Computed values

[r2SCAN] D019 V3Sn, -0.5% biaxial strain in the (0001) plane: ε_⊥ (normal to the (0001) plane) = 0.353 %
[r2SCAN] Hf2V3Rh (R-3m, rhombohedral), +0.5% biaxial strain in the (0001) plane: ε_⊥ (normal to the (0001) plane) = -0.496 %
[r2SCAN] RuIr (P-3m1, trigonal), -2% biaxial strain in the (0001) plane: ε_⊥ (normal to the (0001) plane) = 1.365 %
[HSE06] RuGaCl6 (R-3, rhombohedral), -3% biaxial strain in the (0001) plane: ε_⊥ (normal to the (0001) plane) = 2.034 %
[r2SCAN] ZrVN2 (P3m1, trigonal), +2% biaxial strain in the (0001) plane: ε_⊥ (normal to the (0001) plane) = -1.704 %
[PBEsol] PuCo3 (R-3m, rhombohedral), +1.5% biaxial strain in the (0001) plane (remark: doubtful): ε_⊥ (normal to the (0001) plane) = -1.220 %
[r2SCAN] ZrCu2Sn (P63/mmc, hexagonal), -2.4% biaxial strain in the (0001) plane: ε_⊥ (normal to the (0001) plane) = 2.250 %
[r2SCAN] Y3Sc3RhPbSi (P-6, hexagonal), -1.2% biaxial strain in the (0001) plane: ε_⊥ (normal to the (0001) plane) = 1.322 %